## 1T-stannic selenide [P-3m1], (10-10) plane strained biaxially by +0.75%
HSE06+D3 results
electron effective mass: 0.37 m_e
measured: SnSe2 (P-3m1): electron mass 0.4 m_e (single crystal, effective mass, n-type, uncertainty 0.2)

## In5GaAlP7 [R3m], (0001) plane strained biaxially by +2.4%
GGA-PBEsol results
electron effective mass: 0.08 m_e

## LaGeNbO6 [P-31c]
WC results
electron effective mass: 1.11 m_e

## delafossite CuInO2 [R-3m], +1.5% shear strain between [1-100] and [11-20]
HSE results
electron effective mass: 0.46 m_e

## TiWO5 [C2/c]
GGA-PBEsol results
electron effective mass: 0.66 m_e

## Ca2Ti2SnO8 [C2/m]
HSE results
remark: doubtful
electron effective mass: 1.96 m_e

## C4H5BrClN3 [P-1]
HLE17 results
remark: doubtful
electron effective mass: 6.40 m_e

## B6P5As [Cm], +2.25% shear deformation between [001] and [010]
GFN1-xTB (tight binding) results
electron effective mass: 0.49 m_e

## Cs2HgSe2 [C2/m]
HSE results
electron effective mass: 0.38 m_e

## xenon(IV) fluoride (XeF4) [I4/m], 4 GPa
rVV10 results
electron effective mass: 1.74 m_e

## SnPb5Se5Te [P3m1]
TASK results
remark: doubtful
electron effective mass: 0.21 m_e

## Al8P5As3 [Amm2], at the lattice parameters of Al8P5Sb3
HSE results
remark: doubtful
electron effective mass: 0.33 m_e

## As4S3Te3, 2D sheet, isotropic in-plane strain of -3%
GGA-PBEsol results
electron effective mass: 0.24 m_e

## zinc carbodiimide (ZnCN2) [P63/mmc]
r²SCAN results
remark: doubtful
electron effective mass: 0.49 m_e

## K3WO4F [P-43m]
HSEsol results
electron effective mass: 0.62 m_e

## CH4N2O [Pnma]
rVV10 results
electron effective mass: 0.89 m_e

## MgScNO [Pbcm], at 3 GPa
LAK results
electron effective mass: 0.69 m_e

## Cs2La2TeSe3 [P3m1], (11-20) plane strained biaxially by +2%
GGA-PBEsol results
remark: doubtful
electron effective mass: 0.57 m_e

## YGeTaO6 [P312], (0001) plane strained biaxially by -1%
GGA-PBEsol results
electron effective mass: 0.64 m_e

## β-SnS [Cmcm], -2% biaxial strain in the (010) plane
LMBJ results
electron effective mass: 0.29 m_e
measured: unstrained SnS (Pnma): electron mass 0.45 m_e (density-of-states, approximate)

## C30H36Br2N2O4 [P-1], 1.5 GPa
r²SCAN+D4 results
electron effective mass: 3.15 m_e

## Mg4HgPbSe4Te2 [Cm]
SCAN+rVV10 results
electron effective mass: 0.25 m_e

## In2Al2AsSb3 [Fmm2]
GGA-PBEsol results
electron effective mass: 0.04 m_e

## WSnO4 [P213]
optB86b-vdW results
electron effective mass: 4.17 m_e

## HfS3 [P21/m], -3% uniaxial strain along [100]
r²SCAN+D3(BJ) results
electron effective mass: 0.66 m_e

## SiGeO4 [I-4], +3.6% shear deformation between [100] and [001]
HSE results
electron effective mass: 0.53 m_e

## C12H16CdN2O8 [C2/m], 1.5 GPa
r²SCAN+D3(BJ)-ATM results
electron effective mass: 1.94 m_e

## carbon dioxide (CO2) [Pbcn], 6 GPa
HSE06+D3(BJ) results
electron effective mass: 0.82 m_e

## C6H11NO2 [Pna21]
r²SCAN results
electron effective mass: 1.84 m_e

## bismuth orthotantalate (BiTaO4) [P-4m2]
GGA-PBEsol results
electron effective mass: 0.91 m_e

## CBr4N2S3 [Pna21], at 2 GPa
HISS results
electron effective mass: 3.93 m_e

## Pb2CdS3 [I4/mmm]
r²SCAN results
electron effective mass: 0.21 m_e